| crystal | case | theory | remark | result |
|---|---|---|---|---|
| bare Cu2O(111) | N atom (in C8H21N2Si; bonded to H, C and Si, and to Cu of the surface) of reacted SiH2(NHtBu)2 (split into C8H21N2Si (on Cu and O) and OH (with O from the slab, with no bond to the surface)), coverage 0.81 per nm² | r²SCAN+rVV10 | another termination may be more stable; the surface is metastable, as it has a lower form; includes a rearrangement of the slab; other products may be lower | length of the N–H bond 1.03 Å; length of the N–C bond 1.53 Å; length of the N–Si bond 1.81 Å; N–Cu bond length to the surface 1.99 Å; height above the topmost non-hydrogen atom of the adsorbate-free surface 1.6 Å |
| OH-terminated m-ZrO2(-111) (4.5 bridging OH nm⁻²) | N atom (bonded to 2 H and N; donating an H bond to O) of intact adsorbed N2H4, coverage = 0.75/nm2 | r²SCAN+rVV10 | - | length of the N–H bond 1.02 Å; length of the N–N bond 1.44 Å; H-bond distance between its own H and the accepting O atom 2.04 Å; height above the topmost non-hydrogen atom of the adsorbate-free surface 1.4 Å |
| clean β-Si3N4(0001) surface | surface N atom (bonded to H and 2 Si; 0.3 Å below the adsorbate-free surface's top heavy atom) beside reacted AsH3 (split into AsH (on N and Si), H (on Si) and H (on N)), coverage = 0.67/nm2 | r²SCAN+rVV10 | the surface is metastable, as it has a lower form; other products may be lower | length of the N–H bond 1.02 Å; shortest N-Si bond distance 1.72 Å; largest bonded N–Si distance 1.73 Å |
| AlN(10-10), with one NH2 on each top Al and one H on each top N | surface N atom (bonded to H and Al, and to Ta of the adsorbate; accepting an H bond from N, donating an H bond to N; level with the adsorbate-free surface's top heavy atom) beside the adsorbed product of the step N-H* + N-Ta(NH2)4* → (N)2Ta(NH2)3* + NH3 (earlier: TaCl5 binds at N-H and loses Cl as HCl, then NH3 replaces the grafted group's Cl with NH2, releasing HCl (four times)), coverage 1.08 per nm² | r²SCAN+rVV10 | one NH2 had gained or lost an atom beforehand, which the equation doesn't show; the product may have lower forms | length of the N–H bond 1.02 Å; length of the N–Al bond 1.83 Å; r(N_surf–Ta_ads) 1.98 Å; length of the hydrogen bond accepted from nitrogen, measured between H and the acceptor 2.34 Å; H-bond distance between its own H and the accepting N atom 2.18 Å |
| hydroxylated anatase TiO2(001), with 4.7 terminal OH per nm² | N atom (bonded to 2 H and N, and to Ti of the surface; one of 2 alike) of intact adsorbed N2H4, coverage 0.78 per nm² | r²SCAN+rVV10 | the real surface's full reconstruction is left out | length of the N–H bond 1.02 Å; length of the N–N bond 1.43 Å; N–Ti bond length to the surface 2.39 Å; height above the topmost non-hydrogen atom of the adsorbate-free surface 0.4 Å |
| Si(100)-(2×1):H,NH2 with one of each on every dimer and all NH2 along the same edge of the row | surface N atom (bonded to 2 H and Si, and to Si of the adsorbate; donating an H bond to I, donating an H bond to N; level with the adsorbate-free surface's top heavy atom) beside reacted SiH2I2 (split into H2ISi (on N) and I (with no bond to the surface)), coverage = 0.85/nm2 | r²SCAN+rVV10 | other products may be lower | length of the N–H bond 1.05 Å; length of the N–Si bond 1.89 Å; r(N_surf–Si_ads) 1.81 Å; H-bond distance between its own H and the accepting N atom 1.92 Å; H-bond distance between its own H and the accepting I atom 2.43 Å |